Simulation summary

c-elemental silicon, B interstitial defect (Bᵢ), in its lowest form at each charge by HSE06 hybrid DFT => transition level above the valence band top at a hydrostatic volume change of -1.5% (+1/-1) 0.899 eV, transition level above the valence band top at a hydrostatic volume change of +1.5% (+1/-1) 0.860 eV, transition level above the valence band top at -2% biaxial strain in the (001) plane in the most favourable orientation (+1/-1) 0.782 eV, transition level above the valence band top at +2% biaxial strain in the (001) plane in the most favourable orientation (+1/-1) 0.643 eV, transition level above the valence band top at -1% strain under uniaxial stress along [110] in the most favourable orientation (+1/-1) 0.779 eV, transition level above the valence band top at +1% strain under uniaxial stress along [110] in the most favourable orientation (+1/-1) 0.784 eV
monoclinic hafnium(IV) oxide, missing O atom paired with Si incorporated on the Hf sublattice (v(O)–Si(Hf)), in its lowest form at each charge by HSE06 hybrid DFT (remark: its two charges lie on unlike sites or axes; not checked against measurements) => transition level above the valence band top at a hydrostatic volume change of -1.5% (+2/0) 4.058 eV, transition level above the valence band top at a hydrostatic volume change of +1.5% (+2/0) 3.991 eV, transition level above the valence band top at -2% biaxial strain in the (001) plane (+2/0) 4.212 eV, transition level above the valence band top at +2% biaxial strain in the (001) plane (+2/0) 3.906 eV, transition level above the valence band top at -1% strain under uniaxial stress along [100] (+2/0) 4.047 eV, transition level above the valence band top at +1% strain under uniaxial stress along [100] (+2/0) 3.989 eV
4H-carborundum, O interstitial defect paired with P incorporated on the Si sublattice (Oᵢ–P(Si)), in its lowest form at each charge by HSE06 hybrid DFT (remark: not checked against measurements) => transition level above the valence band top at a hydrostatic volume change of -1.5% (+1/-1) 2.271 eV, transition level above the valence band top at a hydrostatic volume change of +1.5% (+1/-1) 2.272 eV, transition level above the valence band top at -2% biaxial strain in the (001) plane (+1/-1) 2.387 eV, transition level above the valence band top at +2% biaxial strain in the (001) plane (+1/-1) 1.998 eV, transition level above the valence band top at -1% strain under uniaxial stress along [100] in the most favourable orientation (+1/-1) 2.250 eV, transition level above the valence band top at +1% strain under uniaxial stress along [100] in the most favourable orientation (+1/-1) 2.207 eV